First-principles data

DFT-r2SCAN gives the V<sub>Ag</sub><sup>×</sup> defect (site 1 of 5) in PtAg<sub>15</sub> (#187) (32-atom cell) an electronic density of states near the Fermi level (within about 0.4 eV) of 0.277 states/eV per atom.

r²SCAN+rVV10 predicts that Y<sub>2</sub>PdAuAl<sub>4</sub>(010) (#38) (8.7 Å film) has a vacuum work function of 4.12 eV.

DFT-PBEsol predicts that a slab cut parallel to the (110) plane of Ta<sub>3</sub>Nb<sub>4</sub>Rh (about 9 Å thick, with Zr for the outermost Nb) has a vacuum work function of 4.28 eV.

GAM gives the Te<sub>i</sub><sup>×</sup> defect in WMo<sub>2</sub>VTe<sub>8</sub> (#156) (36-atom cell) (remark: doubtful: the moment doesn't fit the electron count, so bands are partly filled on this k-mesh) a calculated highest occupied to lowest unoccupied eigenvalue gap of 0.000 eV.

DFT-HSE06 predicts that Y<sub>2</sub>Pt<sub>6</sub>Al(001) (#12) (6.0 Å film) has an electronic density of states near the Fermi level (within about 0.2 eV) of 0.448 states/eV per atom.

rVV10 predicts that the Cd<sub>Si</sub> defect in CdI2-type SiS<sub>2</sub> (#164) (1 in 9) has a substitution energy E<sub>sub</sub> of 2.37 eV.

r²SCAN+D3(BJ) predicts that Ca<sub>4</sub>Ag<sub>2</sub>Ga(10-11) (#166) (13.1 Å film) has a specific surface energy of 0.85 J/m^2.

rev-vdW-DF2 predicts that the V<sub>Hf</sub><sup>×</sup> defect (site 2 of 2) in Hf<sub>5</sub>TiN<sub>6</sub> (#155) (48-atom cell, from the pure elements) (remark: doubtful: it includes the strain energy of another functional's geometry) has an energy of formation of 4.70 eV.

DFT-r2SCAN predicts that the H<sub>i</sub><sup>×</sup> defect in Cu<sub>6</sub>ZnGa (#187) (24-atom cell, from the pure elements) has an energy of formation of 0.91 eV.

DFT-r2SCAN predicts that a slab cut parallel to the (11-20) plane of KIrF<sub>6</sub> (about 8 Å thick (on the ordered crystal's own axes), with Cl for the outermost F) has an electron affinity of 6.91 eV.

DFT-r2SCAN gives the Hf<sub>Y</sub> defect (next to 5 P and 1 Se) in Y<sub>4</sub>P<sub>3</sub>Se (#139) (1 in 16) an electronic density of states near the Fermi level (within about 0.4 eV) of 0.244 states/eV per atom.

DFT-PBEsol gives Ru<sub>4</sub>CuAl<sub>5</sub>(110) (#83) (9.3 Å film) a vacuum work function of 4.40 eV.

DFT-r2SCAN gives Ni<sub>2</sub>Si<sub>3</sub> (#194) a unit cell dimension a of 3.656 Å and a unit-cell parameter c of 11.07 Å.

DFT-PBEsol predicts that Sr<sub>2</sub>V<sub>2</sub>O<sub>7</sub>(110) (#12) (11.8 Å film) has an ionization potential of 6.16 eV.

r²SCANh gives the Sn<sub>Sb</sub> defect in Na<sub>2</sub>ScSbSe<sub>4</sub> (#10) (1 in 4) a calculated largest eigenvalue gap in the neighborhood of the Fermi level of 1.347 eV and a calculated highest occupied to lowest unoccupied eigenvalue gap of 0.000 eV.

DFT-r2SCAN gives FeCo<sub>3</sub>Si<sub>4</sub> (#146) a unit cell dimension a of 6.226 Å and a unit-cell parameter c of 7.600 Å.